We ran optB88-vdW//rev-vdW-DF2 on Al(CH3) on Rh(100) (1.16 nm² of surface per periodic cell) (remark: not checked against measurements; at best metastable in rev-vdW-DF2; a forced packing, past saturation) and found that its ΔEf per adsorbate at 11.2 nm^-2 vs. Al(s), CH4(g), H2(g), mean is -1.23 eV and its ΔEf per adsorbate at 12.0 nm^-2 vs. Al(s), CH4(g), H2(g), mean is -0.88 eV. When O-covered NiAl(100) surface with Al termination (atomic O adlayer) (1.0 nm² of surface per periodic cell) is calculated with RPBE//rev-vdW-DF2 (remark: not checked against measurements; the surface itself rearranges; may be far too high, as forms that rebuild the surface were set aside), the integral formation energy per adsorbate at 8.0 nm⁻², referred to gaseous O2 is -4.14 eV.